optB88-vdW//rev-vdW-DF2 gives the cyclo[CCCHCHCH](a) → cyclo[CCCCHCH](a) + H(a) step on a RuAl(100) slab with Al termination (remark: not checked against measurements) a reaction energy relative to isolated adsorbed species, without coadsorbate interactions of 1.27 eV.
r2SCAN+rVV10//rev-vdW-DF2 predicts that CN* → C* + N* on the Si-terminated (10-12) surface of TaSi2 (remark: not checked against measurements; the surface itself rearranges) has a reaction energy relative to isolated adsorbed species, without coadsorbate interactions of -0.53 eV.
RPBE//rev-vdW-DF2 predicts that the surface step HI* + O* → OH* + I* over Al-terminated Al3Ti(110) (remark: not checked against measurements) has a reaction energy relative to isolated adsorbed species, without coadsorbate interactions of -0.85 eV.
rev-vdW-DF2 gives the reaction CHNH* → CNH* + H* on Si-terminated NiSi2(111) (remark: not checked against measurements) a reaction energy relative to isolated adsorbed species, without coadsorbate interactions of 0.63 eV.
HSE06-D3(BJ)//r2SCAN+rVV10 predicts that the reaction N-H* + Ru(EtCp)2 → N-Ru(EtCp)* + EtCpH (Ru(EtCp)2 = bis(ethylcyclopentadienyl)ruthenium) at a full inhibitor layer of pivalic acid (bound by tBuCOOH + NH2* → C5H9O2* + NH3; 3.4 per nm²), less one molecule per cell, on NH2/NH-terminated amorphous Si3N4 (4.3 NH2/nm², 4.3 NH/nm²) (1.16 nm² surface unit cell) (remark: not checked against measurements; its edge-sharing tetrahedra may be unusually reactive; one patch of a glass that a learned potential made; the slab has a lower form) has an energy change of reaction from isolated reactants to adsorbed products of 2.91 eV and a ΔE_rxn (separated reactants → separated products) of 2.36 eV.
optB88-vdW//rev-vdW-DF2 predicts that the reaction NH3* + Cl* → NH2* + HCl* on Mo/N-terminated β-Mo2N(001) (remark: not checked against measurements; the program warned about an electronic state) has a reaction energy relative to isolated adsorbed species, without coadsorbate interactions of 1.75 eV.
rev-vdW-DF2 gives the CHCHCHCCHCH* fragmentation step giving CHCHCCH* + C2H2* on an Ru(10-11) slab (remark: not checked against measurements) a reaction energy relative to isolated adsorbed species, without coadsorbate interactions of -0.24 eV.
RPBE//r2SCAN+rVV10 predicts that the reaction Mo(NMe2)4 → C8H23MoN4* + H* (by C-H scission; Mo(NMe2)4 = tetrakis(dimethylamido)molybdenum) on bare C54-phase TiSi2(001) (1.57 nm² surface unit cell) (remark: not checked against measurements; other bonds change too; the slab has a lower form) has an energy change of reaction from isolated reactants to adsorbed products of -0.33 eV.
RPBE//rev-vdW-DF2 gives surface decomposition of AlH2Br* to AlHBr* + H* on the Al termination of Al3Ta(110) (remark: this method puts whole depositions too far uphill) a reaction energy relative to isolated adsorbed species, without coadsorbate interactions of 0.67 eV.
rev-vdW-DF2 predicts that SiI* → I* + Si* on Co/Si-terminated CoSi(100) (remark: not checked against measurements) has a reaction energy relative to isolated adsorbed species, without coadsorbate interactions of 0.16 eV.
HSE06-D3(BJ)//r2SCAN+rVV10 gives the reaction O-Hf(C5H5)(NMe2)2* + H → O-Hf(C5H5)(NMe2)* + HNMe2 (ligand's removal by a hydrogen atom; following O-H* + HfCp(NMe2)3 → O-Hf(C5H5)(NMe2)2* + HNMe2; the grafted Hf is bonded to one O of the surface) on hydroxylated α-cristobalite SiO2(101) with 4.9 single silanols per nm² (surface cell area 1.63 nm²) (remark: not checked against measurements; other bonds change too) a ΔE_rxn from the separated reactants to the separated products of -0.37 eV, a reaction energy excluding product desorption (separated reactants to adsorbed products) of -1.42 eV and a desorption energy of the gaseous product of 1.06 eV.
r2SCAN+rVV10 gives the reaction Al-O + H2O → Al-OH + H-O of one molecule with one Al-O bond in Al2O3 in non-crystalline form (one scissile bond of 1.72 Å selected for a low-lying transition state, with 4 O around the target Al and 3 Al around the leaving O, whose other bonds are at 127° and 148° to it) (remark: this method missed its lab check on reaction energies; a learned potential made the glass; other bonds change too; the search is unsure in glasses with a metal; the attacked bond doesn't fully break; includes a lasting rearrangement of the glass) a reaction energy relative to the gas-phase molecule and the pristine glass (negative = exothermic) of -1.00 eV.
optB88-vdW//rev-vdW-DF2 predicts that dissociation of adsorbed OSiO into adsorbed SiO and an adsorbed O atom on Si-terminated IrSi(011) (axes b < a < c) (remark: not checked against measurements) has a reaction energy relative to isolated adsorbed species, without coadsorbate interactions of 1.23 eV.
rev-vdW-DF2 predicts that the conversion of adsorbed Ti(NH3)F4 to adsorbed Ti(NH2)(HF)F3 on the N/Ti-terminated TiN(100) surface (remark: this method puts whole depositions too far uphill) has a reaction energy relative to isolated adsorbed species, without coadsorbate interactions of 1.30 eV.
optB88-vdW//rev-vdW-DF2 predicts that the fragmentation of surface-bound Al(CH3CH(CH2)CH3)(acac) into Al(CH3CH(CH2)CH3) and acetylacetonate adsorbates on NiAl(110) terminated by aluminum and nickel (acac: acetylacetonate) (remark: this method puts whole depositions too far uphill) has a reaction energy relative to isolated adsorbed species, without coadsorbate interactions of 0.96 eV.
RPBE//r2SCAN+rVV10 predicts that the etch step *Ga + *OH + HBr(g) → *Ga-Br + H2O(g) (HBr turning OH into H2O, with its Br going to Ga; once the site has reacted with 1 HBr) on clean surface of amorphous InGaZnO4 (surface unit cell of 1.16 nm²) (remark: not checked against measurements; one patch of a glass that a learned potential made; other bonds change too) has a most favorable ΔEr among the sites examined, with reactants and products both at infinite separation of -0.85 eV.